{"compound": "unsupported 6-cation-layer slab model of the rutile (P42/mnm) GeO2 (110) surface", "system": "2×1 cell, bare, doped with 2 La for Ge and 1 O vacancy per 36 Å² cell, dopants in the middle layers", "method": "one-shot HSE06 on r²SCAN+rVV10 orbitals and geometries", "remark": "not checked against measurements", "solution energy (taking up hexagonal La2O3 and giving off rutile GeO2) [eV per La]": 0.286}
{"compound": "wet-etch step in which aqueous OH⁻ breaks the Zr-O bond of the ZrO2 cluster model Zr(OH)3-OZr(OH)3", "system": "3 further explicit waters, etchant at 1 mol/L, hydrolysis", "method": "LC-ωPBE-D3(BJ)/SMD//B3LYP-D4", "remark": "this method missed its lab check; the metal has fewer neighbors than in many solids, so may react far more easily than its film; the metal may hold too few waters; ωB97M-V's barriers on metals are below measured ones; forms with a further bridge, which can be much lower, were left out", "effective activation Gibbs energy at 25 °C (maximum rise above the lowest preceding minimum, reactants included) [kJ mol⁻¹]": 47.7, "log10 k (Eyring, per bond, k in s⁻¹, 25 °C, 1 M etchant)": 4.4}
{"compound": "surface reaction Al(CH3CH(CH2)CH3)F(ads) → AlF(ads) + CH3CH(CH2)CH3(ads) on RuAl(110) with Al/Ru termination", "method": "harmonic transition-state theory on optB88-vdW//rev-vdW-DF2", "remark": "the same calculation in rev-vdW-DF2 missed its lab check on barriers", "log10 of the rate constant of the forward reaction in s⁻¹ at 200 °C": 12.4, "log10 of the rate constant of the forward reaction in s⁻¹ at 300 °C": 12.5, "log10 of the rate constant of the forward reaction in s⁻¹ at 400 °C": 12.6, "300 °C reverse rate constant per site at unit coverages, log10(k/s⁻¹)": 9.5}
{"compound": "W(110), with half a layer of O in threefold hollows (2×1), after adsorbing 21.2 F per nm²", "system": "removal of one surface atom as WF5(g), 1.13 nm² cell", "method": "rev-vdW-DF2//r²SCAN+rVV10", "remark": "not checked against measurements; a rebuilt layer, which a real surface needn't reach; an upper bound", "removal energy of the most easily removed site found, with surface species providing any ligands [eV]": 2.35}
{"compound": "α-cristobalite SiO2(101) with 4.9 single silanols per nm²", "system": "band of the torsion of OH bonded to Si (one mode per cell) at the reacting site before the step O-HfI3* + NH3 → O-HfI2(NH2)* + HI (earlier: HfI4 binds at O-H and loses I as HI), 1.6 nm² cell", "method": "DFT-PBEsol", "remark": "not checked against measurements; rough, from few k-points", "per-cell infrared absorption intensity summed over x and y in the surface plane [km/mol]": 81}
{"compound": "(111) surface of TiN with a full NH overlayer where the next nitrogen layer would lie", "system": "surface N atom (bonded to 3 Ti, and to Ti of the adsorbate; 0.1 Å above the adsorbate-free surface's top heavy atom) beside the adsorbed product of the step N-H* + Ti(OiPr)4 → N-Ti(OiPr)3* + iPrOH, coverage 1.08 per nm²", "method": "r²SCAN on r²SCAN+rVV10 geometries", "remark": "an idealized termination; the product may have lower forms", "initial-state Bader charge of N (no core hole) [e]": -1.56}
{"compound": "bare ZnO(10-10) in the wurtzite structure", "system": "ordered monolayer of the thiol C7H8S (R-SH → RS* + H*, R = benzyl, H* on a surface anion), 3.98 molecules per nm², 2 per cell", "method": "rev-vdW-DF2", "remark": "not checked against measurements", "energy of reaction per attached molecule starting from the unfunctionalised substrate and the gas (negative if downhill) [eV]": -2.22, "monolayer formation energy per unit area from the uncoated surface and the gas (negative if favourable) [eV/nm²]": -8.8}
{"compound": "bare GaAs(110) following hydrogen adsorption, 3.0 × 10¹⁴ cm⁻² H added", "system": "removal of one surface atom as GaH3(g), 1.35 nm² cell", "method": "r²SCAN+rVV10", "remark": "not checked against measurements; an upper bound", "removal energy of the most easily removed site found, with surface species providing any ligands [eV]": 4.14}
{"compound": "amorphous GaZnO_x (Ga/Zn = 2/1)", "system": "Ga atom (bonded to 4 O; 3.52 Å from the defect) at interstitial H (charge -1; as a hydroxyl; nearest metals Ga at 2.3 Å, Zn at 2.4 Å, Ga at 2.5 Å, Ga at 2.5 Å and Zn at 2.7 Å)", "method": "LAK on r²SCAN geometries", "remark": "such values missed their lab check; a learned potential made the glass; metals trap two of the electrons; includes a lasting rearrangement of the glass", "quadrupole interaction constant C_Q of the ⁷¹Ga nucleus [MHz]": 12.9}
{"compound": "AlV2C", "space_group": "P63/mmc", "system": "potassium diffusion via vacancies, on Al's site, paired with a vacancy of Al", "method": "RPBE on r²SCAN geometries", "remark": "not checked against measurements", "impurity–vacancy binding energy (positive if attractive) [eV]": 0.83}
{"compound": "Si on Hf's site near the interface of monoclinic HfO2(001) on amorphous SiO2", "system": "5.8 Å into the monoclinic HfO2 from interface 1, at a site bonded to 7 O", "method": "TASK", "remark": "one site in one model; includes a wider rearrangement of the stack; involves a charge at which the stack's own anions bond to each other; its depth differs with its charge; the same calculation in HSE06 missed its lab check", "Hubbard U of the defect level, U_eff, with q = +1 as the middle charge state [eV]": -0.41}
{"compound": "amorphous GaZnO_x (Ga/Zn = 5/1)", "system": "defect-free, quenched sample 3", "method": "HSE06 ΔSCF on r²SCAN geometries", "remark": "such values missed their lab check; a learned potential made the glass", "avg. O 1s − Ga 2p BE separation shift (sample minus β-Ga2O3 crystal) [eV]": -0.11, "change in the mean O 1s − Zn 2p binding energy difference relative to crystalline ZnO [eV]": -0.02}